rhombohedral Ga7P2N4Sb (R3m, rhombohedral) by MACE-MPA-0 (machine-learned potential) -> bulk modulus 47 GPa
trigonal AlK2F6 (P-3m1, trigonal) by WC -> calculated band gap 0.00 eV
tetragonal ZrAlNaO4 (I-4, tetragonal) by MACE-MPA-0 (machine-learned potential) -> shear modulus (Hill average) 21.57 GPa, Young's modulus (Hill average) 54.88 GPa, elastic constant C11 64.39 GPa, elastic constant C12 24.06 GPa, elastic constant C13 30.59 GPa, elastic constant C33 62.60 GPa
HfSi (Fm-3m) by HSE06 -> density of states within about 0.2 eV of the Fermi level 0.195 states/eV per atom, mean Fermi velocity 5.652 10⁵ m/s
orthorhombic Sr2GeSe4 (Ama2, orthorhombic), -2.25% biaxial strain in the (001) plane by r2SCAN -> energy relative to the unstrained cell 4.837 meV/atom, mean in-plane stress, positive in tension -1.202 GPa
monoclinic Ti3S2O4 (C2/m, monoclinic) by vdW-DF2 -> energy of formation -2.67 eV/atom
tetragonal Bi2Mg2Sr (I4/mmm, tetragonal) by optB88-vdW (remark: doubtful: the gap is so narrow that the bands may be crossed or inverted) -> calculated smallest direct gap 0.133 eV
rhombohedral Zn3Cd2S2Te3 (R3m, rhombohedral), +0.8% biaxial strain in the (0001) plane by PBEsol -> energy relative to the unstrained cell 0.993 meV/atom, mean in-plane stress, positive in tension 0.745 GPa
hexagonal AlZnCa (P-62m, hexagonal) by LDA -> volume 19.8 Å³/atom
MgZn3Te4 (Pmm2) by PBEsol (remark: without LO-TO splitting) -> top optical phonon 269 cm-1
tetragonal AlInCu2S4 (I-42m, tetragonal) by PBE0 -> calculated smallest direct gap 2.492 eV
hexagonal Ag4PdSr (P-6m2, hexagonal) by MS-PBEl (remark: doubtful: it includes the strain energy of another functional's geometry) -> energy of formation -0.27 eV/atom